Computed values

We ran PBEsol + Landauer transport on Mo solute at the (10-11)[1-210] STGB in hcp Ru (substituting for Ru, 1.52 solute atoms per nm²) (remark: the same calculation in r2SCAN missed its lab check on pure metals' clean boundaries; may not be converged) and found that its excess specific resistance relative to the clean boundary is 0.031 fΩ m², its area-normalized resistance is 0.314 fΩ m², its mean reflection coefficient for electrons is 33.7 % and its ballistic Landauer conductance per unit area is 1.072 ×10¹⁵ S/m².